gas-phase ligand exchange CuI + SiH3N(CH3)2 → Cu(N(CH3)2) + SiH3I by collision-limit rate theory on PW6B95-D3(BJ)//ωB97X-D3(BJ) (remark: not checked against measurements; no saddle was found, and the real rate may be far lower; the pair may be trapped as a complex) → upper bound on log10 k_HPL at 100 °C (k in cm³/molecule/s) -32.1, upper bound on log10 k_HPL at 200 °C (k in cm³/molecule/s) -27.2, upper bound on log10 k_HPL at 300 °C (k in cm³/molecule/s) -24.0, upper bound on log10 k_HPL at 400 °C (k in cm³/molecule/s) -21.7